DFT results

1. NiMnCl4 in Fdd2: r2SCAN+U mass density 3.38 g cm⁻³, energy relative to competing phases 51 meV atom⁻¹
2. Cr2CoSe4 in C2/m, no. 12: r2SCAN+rVV10 formation energy per atom -0.68 eV/atom
3. MnGeF6 in R-3, no. 148: DFT (PBEsol) volumetric elastic modulus 20 GPa, shear modulus G 24 GPa, modulus of elasticity 51 GPa
4. AgK3Cs2As2 in P63/mmc, no. 194: r2SCAN+rVV10 average volume per atom 37.5 Å3/atom
5. SnNiCe in Pnma, no. 62: DFT (PBE) formation energy per atom -0.59 eV/atom
6. AgF4 in P21/c, no. 14: DFT (PBE) mass density 3.68 g cm⁻³, energy relative to competing phases 36 meV atom⁻¹, cohesive energy (E_coh) 2.22 eV/atom, density of states at the Fermi energy 0.69 per eV per atom
7. Co3Mn3SiAs2 in P-62m, no. 189: DFT (PBE) formation energy per atom -0.31 eV/atom
8. YLuCl6 in Amm2, no. 38: r2SCAN+rVV10 mass density 4.25 g cm⁻³, energy relative to competing phases 8 meV atom⁻¹, cohesive energy (E_coh) 4.75 eV/atom